{"formula": "triclinic C6H6N4O2", "sg": "P-1, No. 2", "case": "+2% biaxial strain in the (100) plane", "xc": "HISS", "computed smallest direct gap [eV]": 4.701}
{"formula": "Li2HCl", "sg": "R-3m", "case": "+3% biaxial strain in the (0001) plane, other dimensions held", "xc": "WC", "mean electron mass [m_e]": 0.48}
{"formula": "monoclinic Sc4SbTe4", "sg": "C2/m, No. 12", "case": "-2% uniaxial strain along [001]", "xc": "r²SCAN", "volume [Å³/atom]": 28}
{"formula": "triclinic FeAuClBr3", "sg": "P1, No. 1", "xc": "HSE06+D3", "computed band gap [eV]": 2.3}
{"formula": "Pt5NiPd4", "sg": "P4/mmm", "xc": "GGA-PBEsol", "reflectance at 589 nm [%]": 75.24, "refractive index at 589 nm": 1.916, "extinction coefficient at 589 nm": 4.738, "refractive index at 193 nm": 1.360, "extinction coefficient at 193 nm": 1.472}
{"formula": "ScGeBiTe4", "case": "two-dimensional crystal, +3% biaxial strain in its plane", "xc": "HSE", "mean distance to the nearest neighbour [Å]": 2.983, "height between the outermost atoms [Å]": 10.32, "shortest distance from Sc to its first shell of neighbours [Å]": 2.876, "longest distance from Sc to its first shell of neighbours [Å]": 3.132}
{"formula": "monoclinic TaNb2SiGe5", "sg": "C2, No. 5", "xc": "LDA", "remark": "doubtful: it includes the strain energy of another functional's geometry", "energy of formation [eV/atom]": -0.4}
{"formula": "Zr4TaN4", "sg": "I4/m", "xc": "WC", "remark": "doubtful: it includes the strain energy of another functional's geometry", "energy of formation [eV/atom]": -1.7}
{"formula": "tetragonal TiWGe (titanium tungsten germanide)", "sg": "P4/nmm, No. 129", "xc": "PBEsol+DMFT", "largest lasting moment of a d shell in the paramagnet [μB]": 0.135, "largest instantaneous moment of a d shell [μB]": 1.641, "mass enhancement of the quasiparticles": 1.122}
{"formula": "hexagonal SbSeBr", "sg": "P6_3mc, No. 186", "xc": "HLE17", "computed band gap [eV]": 1.4, "expt.": "SbSeBr (Pnma): band gap = 1.92 eV (single crystal, photoconductivity spectrum)"}
{"formula": "trigonal MoTiSi2C4", "sg": "P3m1, No. 156", "xc": "GGA-PBEsol", "density of states within about 0.4 eV of the Fermi level [states/eV per atom]": 0.316}
{"formula": "triclinic C17H22B10", "sg": "P-1, No. 2", "xc": "r²SCAN+D3(BJ)", "longest distance from H to its first shell of neighbours [Å]": 1.185}
{"formula": "cubic FeIn4 intermetallic", "sg": "Im-3m, No. 229", "xc": "HSEsol", "remark": "doubtful", "bulk modulus [GPa]": 59}
{"formula": "Ca2Ta2O7", "sg": "Fd-3m", "case": "-1% biaxial strain in the (001) plane", "xc": "GGA-PBEsol", "hole mass (harmonic mean over directions) [m_e]": 1.565, "energy relative to the unstrained cell [meV/atom]": 2.744, "mean in-plane stress, positive in tension [GPa]": -3.128}
{"formula": "trigonal Gd2Pd6In intermetallic", "sg": "P-3m1, No. 164", "xc": "HSE", "remark": "doubtful", "density of states within about 0.2 eV of the Fermi level [states/eV per atom]": 0.277}
{"formula": "tetragonal AuBaSeF", "sg": "P4/nmm, No. 129", "case": "on the lattice of BaAgSeF", "xc": "r²SCAN", "hole mass (harmonic mean over directions) [m_e]": 0.609}